Formula & Symmetry & System & Theory & Remark & Result \\
\hline
hexagonal lanthanum oxide & P$\bar{3}$m1 & Ir-for-La substitution (Ir$_{\mathrm{La}}$), chemical potentials referenced to the elemental phases & rev-vdW-DF2 with HSE06 band edges & not checked against measurements & ΔH$_f$ (E$_F$ = E$_{VBM}$ + E$_g$/2) 8.61 eV; equilibrium charge state for a mid-gap Fermi level -1 e \\
the transition state of the gas-phase protolysis GeCl2F2 + HF → GeClF3 + HCl & - & singlet path & ωB97X-D3(BJ) & - & H-Cl distance (forming bond) 1.56 Å; Mayer bond order between the bond-forming H and Cl atoms 0.49 \\
niobium nitride (NbN) & P$\bar{6}$m2 & C bound to the N vacancy, C with 6 Nb and 2 N neighbors & PBEsol on rescaled r2SCAN geometries & not checked against measurements & vacancy trapping energy of interstitial carbon neglecting zero-point energy (positive when trapping is favorable) 7.92 eV; C–vacancy binding energy (relative to interstitial C, positive for attraction, with r2SCAN ZPE correction) 7.95 eV \\
amorphous In-Ga-Zn-O (In:Ga:Zn = 2:1:2) & - & In atom (bonded to 6 O; 3.56 Å from the defect) at an O vacancy holding one H (charge -1; as H on metal; the missing O was bonded to 2 In and 1 Ga; nearest metals Ga at 1.6 Å, In at 1.6 Å, In at 2.8 Å, Ga at 3.2 Å and Zn at 3.5 Å) & HSE06 on r2SCAN geometries & such values missed their lab check, which had only other elements; a learned potential made the glass; it may ionize in a larger cell; metals trap two of the electrons, and in HSE06 such forms are almost never as stable as charge +1 & QCC C_Q for In-115 217 MHz \\
HfO2 & Pca21 & N on O's site next to Ta on Hf's site, in its lowest form at each charge & HSE06 & the supercell may bias an open shell's anisotropy; its two charges lie on unlike sites or axes; not checked against measurements & (+1/0) charge transition level above the VBM at -1.5% hydrostatic volume change 1.614 eV; (+1/0) charge transition level above the VBM at +1.5% hydrostatic volume change 1.612 eV; thermodynamic transition level ε(+1/0) relative to the valence band maximum under -2% biaxial strain in the (001) plane 1.598 eV; thermodynamic transition level ε(+1/0) relative to the valence band maximum under +2% biaxial strain in the (001) plane 1.625 eV; (+1/0) charge transition level above the VBM at -1% strain under uniaxial stress along [100] 1.595 eV; (+1/0) charge transition level above the VBM at +1% strain under uniaxial stress along [100] 1.627 eV \\
bare (100) surface of ZrN & - & ordered monolayer of the phosphonic acid C6H7O3P (R-PO(OH)2 → RPO3H* + ½ H2, R = phenyl), areal density 3.18 nm⁻², 1-molecule supercell & rev-vdW-DF2 & this kind of calculation missed its lab check; such changes were mostly too negative & work function shift ΔΦ on coating 0.01 eV \\
F-terminated Si(100)-(2×1) (one F per dimer atom) & - & recoil ejection of Si from the surface, kick along the outward normal to Si, 4 Si-Si bonds to the surface, 2.71 Å below the highest atom, 1.18 nm² cell at 0 K & r2SCAN molecular dynamics & this method missed its lab check on differences between elements' cohesive energies; it passes close to another atom; from the kinematics of one elastic head-on hit from behind, so not a sputtering threshold & kinematic minimum of the He ion energy for producing the threshold recoil 29.7 eV; kinematic minimum of the Ne ion energy for producing the threshold recoil 13.3 eV; kinematic minimum of the Ar ion energy for producing the threshold recoil 13.4 eV; kinematic minimum of the Kr ion energy for producing the threshold recoil 17.2 eV; kinematic minimum of the Xe ion energy for producing the threshold recoil 22.3 eV; threshold incident electron energy E$_{th}$ for knock-on ejection 145 keV \\
a-Ga$_2$O$_3$ & - & Ga atom (bonded to 5 O; 3.07 Å from the defect) at an O vacancy with one H 3.0 Å away (charge -1; as H on metal; the missing O was bonded to 3 Ga; the metals nearest to the vacant site are Ga at 1.0 Å, Ga at 1.8 Å, Ga at 2.5 Å, Ga at 3.0 Å and Ga at 3.2 Å) & HSE06 on r2SCAN geometries & such values missed their lab check; a learned potential made the glass; metals trap two of the electrons; includes a lasting rearrangement of the glass & ⁷¹Ga C_Q -12.3 MHz \\